First-principles data

When Ag2HgSiTe2Se2 [C2] is calculated with r2SCAN+rVV10, the density of states effective mass for electrons is 0.14 m0, the conduction-band effective DOS at 300 K is 1.3e+18 per cm³, the energy difference between the first and second conduction bands is 1.35 eV, the hole mass is 0.77 m0, the effective hole mass for density of states calculations is 1.7 m0 and the hole effective density of states (Nv) at 300 K is 5.5e+19 per cm³.
When Rb2SiS4 [C2/m] is calculated with r2SCAN+rVV10, the density of states effective mass for electrons is 1.9 m0, the conduction-band effective DOS at 300 K is 6.4e+19 per cm³, the energy difference between the first and second conduction bands is 0.33 eV, the hole mass is 1.5 m0, the effective hole mass for density of states calculations is 4.4 m0 and the hole effective density of states (Nv) at 300 K is 2.3e+20 per cm³.
We ran r²SCAN on LiY2OsO6 [P21/c] and found that its density of states effective mass for electrons is 4.7 m0, its conduction-band effective DOS at 300 K is 2.6e+20 per cm³, its gap to the next-higher conduction band in the same spin channel is 0.02 eV, its hole mass is 3.2 m0, its effective hole mass for density of states calculations is 3.1 m0 and its hole effective density of states (Nv) at 300 K is 1.4e+20 per cm³.
We ran r²SCAN on Na2BaTi2Si4O14 [Ima2] and found that its density of states effective mass for electrons is 14 m0, its conduction-band effective DOS at 300 K is 1.4e+21 per cm³, its energy difference between the first and second conduction bands is 0.00 eV, its hole mass is 2.3 m0, its effective hole mass for density of states calculations is 2.5 m0 and its hole effective density of states (Nv) at 300 K is 1e+20 per cm³.